Computed values

[HSE] LiPHF5 in P4/n: calculated band gap = 9.77 eV
[r²SCAN+rVV10] LiSrGe2 in Pnma: spin polarisation of the current, negative for the minority spin = 0.0 %, root-mean-square Fermi velocity = 4.01 10⁵ m/s, lowest plasma frequency of any direction = 1.84 eV, resistivity times mean free path = 30.0 10⁻¹⁶ Ω m², resistivity times mean free path, along the best axis = 17.0 10⁻¹⁶ Ω m², resistivity times mean free path, along the worst axis = 57.2 10⁻¹⁶ Ω m²
[r²SCAN] Cr3Si-type Nb3Sb: width of the hyperbolic range of photon energy = 0.00 eV, chroma C* = 3, lightness L* = 80, redness a* = -3, yellowness b* = 1, least plasma energy over polarisations = 2.43 eV
[r²SCAN+rVV10] TiSiPo in P4/nmm: volume = 21.6 Å³/atom
[r²SCAN+rVV10] Ti5SiSb2 in I4/mcm: highest plasma frequency = 3.27 eV, ratio of the highest to the middle plasma frequency = 1.7
[HSE06, on the structure from r²SCAN] KCaLu(CN2)F4 in Pnma: electronic permittivity in HSE06 = 2.33
[at 0 K, r²SCAN] low-cristobalite gallium(III) phosphate: largest clamped Pockels coefficient r = 1.01 pm/V, clamped n³r in the best direction = 3.9 pm/V, largest clamped n³r over the permittivity along the field = 0.88 pm/V
[r²SCAN] Ni4P11 in Cm: energy of formation = -0.26 eV/atom
[DD-r²SCANH] orthorhombic sodium borofluoride: excess of the least direct gap over the band gap by DD-r2SCANH = 0.25 eV
[HSE06+D3] 3R-zirconium(II) chloride: energy of formation = -1.94 eV/atom; vs lab value: ZrCl2 (phase not stated): formation enthalpy = -502 kJ/mol (298.15 K)
[r²SCAN] BeSi3P2 in I-4m2: calculated band gap = 0.79 eV
[r²SCAN] La2YAl2 in P4/mbm: energy of formation = -0.33 eV/atom
[r²SCAN] CaRe2O8 (calcium perrhenate) in C2/m: energy of formation = -2.16 eV/atom
[HSE] ZnGeN2 (zinc germanium dinitride) in C222: calculated band gap = 2.87 eV; vs lab value: ZnGeN2 (Pna21): band gap = 3.2 eV
[GGA-PBEsol] Ti3Be4B4 in I4/mmm: density = 3.82 g/cm³, states at Fermi level = 0.33 per eV per atom
[linear response in PBEsol] Zr2TiTaP2 in Immm: electron-phonon coupling λ = 0.33
[HSE] BiTaO4 (bismuth orthotantalate) in Pnna (remark: without LO-TO splitting): top optical phonon = 915 cm-1
[HSE] Ta2O3F4 in P4/m: calculated least direct gap = 5.33 eV, calculated band gap with spin-orbit coupling = 4.87 eV, density = 5.30 g/cm³
[r²SCAN, for the best-conducting or the mean polarisation] Pt2CuAl4 in R-3m: energy of the lowest plasmon for the best-conducting or the mean polarisation = 2.35 eV
[r²SCAN, of the electrons alone, at long wavelengths] Sc3Ga3Al2O12 in Ia-3d: refractive index = 1.994, birefringence = 0.000
[strained cells' stresses (r²SCAN+rVV10)] ordered Cd0.5Zn0.5Te in I-42d: longitudinal modulus, as AMSET was given it = 72 GPa
[an independent-particle absorption spectrum (r²SCAN, shifted to HSE06's gap)] Cs4BeAs2 in R-3m: electronic permittivity by independent particles = 4.99, spread of the onset of absorption between polarisations = 0.03 eV, calculated height of the onset of absorption above the band gap = 0.63 eV
[r²SCAN] Sc2Zr2N2S3 in R-3m: share of sunlight that a flat surface absorbs = 60 %, plasmonic quality −ε1/ε2 at 633 nm = 0.00, reflectance at 633 nm = 31 %
[r²SCAN] Mg5Rh8As3 in Pm-3m: net moment = 0.00 μB/atom
[DD-r²SCANH with spin-orbit coupling] Zn2PCl in Pna21: excess of the least direct gap over the band gap by DD-r2SCANH = 0.04 eV
[r²SCAN] Ti3Sb in Cmme: density = 6.14 g/cm³, energy above competing phases = 52 meV/atom, cohesive energy = 4.54 eV/atom, states at Fermi level = 0.63 per eV per atom
[HSE] Ba2HfTiO6 in Fm-3m: calculated band gap = 3.99 eV; vs lab value: BaHf0.5Ti0.5O3 (alloy, amorphous): optical gap = 4.6 eV (film, spectroscopic ellipsometry)
[r²SCAN with independent particles and HSE06's gap, where absorption reaches 1 per μm] SnNb2O6 (tin niobate) in R3 (remark: by direct transitions alone, 0.04 eV above the indirect gap): photon energy at which absorption reaches 1 per μm = 3.27 eV
[GGA-PBEsol] CaCu2Si2 in I4/mmm: phonon-limited resistivity at 300 K = 8.4 μΩ cm
[r²SCAN+D4] HgF2 in Fm-3m: density = 9.35 g/cm³, energy above competing phases = -224 meV/atom
[r²SCAN, static, by perturbation theory] K2LiNbO4 in I-4: powder-averaged static d = 2.04 pm/V, largest static d for like polarisations = 2.78 pm/V
[r²SCAN+rVV10] Li2HgSCl2 in Cmc21: static permittivity = 7.0